{"compound": "V substituting for Ta in amorphous Ni50Ta50", "system": "mean over sites", "method": "RPBE on r²SCAN geometries", "remark": "the same calculation in r2SCAN missed its lab check; a learned potential made the glass; only 2 sites gave a value; sites were chosen for an easy hop of the host's atom", "difference in vacancy-mediated diffusion activation energy from Ta self-diffusion, taken as barrier difference less vacancy binding energy [eV]": 0.41}